Q: What does r2SCAN give for AuNaCs2F6 (No. 139)?
A: The lattice parameter along the a axis is 6.053 Å and the c-axis lattice parameter is 9.916 Å.

Task: estimate the r2SCAN result for CoTa4P (No. 97).
Answer: lattice parameter along the a axis 6.112 Å and c-axis lattice parameter 4.930 Å

Task: estimate the r2SCAN result for In3Ru2Sc3 (No. 157).
Answer: lattice parameter along the a axis 7.450 Å and c-axis lattice parameter 3.278 Å

Task: estimate the r2SCAN result for Rh14FeCr (No. 123) (remark: doubtful).
Answer: lattice parameter along the a axis 5.361 Å and c-axis lattice parameter 7.582 Å

Task: estimate the r2SCAN result for ZnMgLi2N2 (No. 160).
Answer: lattice parameter along the a axis 3.476 Å and c-axis lattice parameter 16.98 Å

Task: estimate the r2SCAN result for AuCo3Sb12 (No. 148).
Answer: lattice parameter along the a axis 13.10 Å and c-axis lattice parameter 7.940 Å

Task: estimate the PBEsol result for V substituting for La in fergusonite LaNbO4 (C2/c) (1 in 4).
Answer: lattice parameter along the a axis 7.127 Å, b-axis length 11.45 Å, c-axis lattice parameter 5.131 Å, mean dopant–neighbour distance over the 8 closest atoms 2.333 Å and change in average atomic volume -5.733 %

Q: What does r2SCAN give for the W_Sc defect in Ga2CuSc (No. 123) (site fraction 1/8)?
A: The lattice parameter along the a axis is 3.977 Å, the c-axis lattice parameter is 3.930 Å, the mean dopant–neighbour distance over the 12 closest atoms is 2.754 Å and the change in average atomic volume is -2.124 %.

Q: What does HSE06+D3 give for MgMoO4 (magnesium molybdate) (No. 15)?
A: The lattice parameter along the a axis is 6.247 Å, the b-axis length is 12.41 Å, the c-axis lattice parameter is 4.813 Å, the volumetric mass density is 4.268 g/cm3, the avg. NN distance rNN is 1.825 Å and the angle β between the conventional lattice vectors a and c is 129.8 deg.

Q: What does r2SCAN give for the Ga_Al defect in AlAu (No. 63) (site fraction 1/12)?
A: The lattice parameter along the a axis is 3.207 Å, the b-axis length is 10.36 Å, the c-axis lattice parameter is 4.078 Å, the mean dopant–neighbour distance over the 13 closest atoms is 2.999 Å and the change in average atomic volume is 0.377 %.

Task: estimate the r2SCAN result for Pt4Rh5Ir (No. 123).
Answer: lattice parameter along the a axis 2.734 Å and c-axis lattice parameter 19.31 Å

Task: estimate the PBEsol result for FeNbTi2 (No. 65).
Answer: lattice parameter along the a axis 4.169 Å, b-axis length 4.182 Å, c-axis lattice parameter 6.751 Å, volumetric mass density 6.898 g/cm3, avg. NN distance rNN 2.611 Å and average distance d_avg from Fe to the 8 nearest atoms 2.536 Å

Task: estimate the r2SCAN result for the B_C defect (next to 4 Nb) in Nb2ZrSi2C5 (No. 156) (site fraction 1/20).
Answer: lattice parameter along the a axis 3.293 Å, c-axis lattice parameter 13.97 Å, mean dopant–neighbour distance over the 4 closest atoms 2.133 Å and change in average atomic volume 0.503 %

Task: estimate the r2SCAN result for ZnAg3Au12 (No. 123).
Answer: lattice parameter along the a axis 4.123 Å and c-axis lattice parameter 16.24 Å

Q: What does PBEsol give for SnRu2La5 (No. 69)?
A: The lattice parameter along the a axis is 11.18 Å, the b-axis length is 11.18 Å and the c-axis lattice parameter is 14.00 Å.

Q: What does r2SCAN give for SnZnPdIr (No. 119)?
A: The lattice parameter along the a axis is 4.156 Å, the c-axis lattice parameter is 7.202 Å, the volumetric mass density is 12.89 g/cm3, the avg. NN distance rNN is 2.750 Å and the shortest interatomic distance d_min is 2.750 Å.